Simulation summary

HSE06 on r²SCAN+rVV10 geometries run on perovskite-phase SrTiO3 with La occupying 2 of the Sr sites and Sc occupying 2 of the Ti sites in 8 formula units, single quasirandom atomic arrangement, relaxed to σ_ij = 0 (remark: not checked against measurements) finished: E_form from 0.75 perovskite-type SrTiO3 and 0.25 perovskite-type LaScO3 = 58.4 meV per formula unit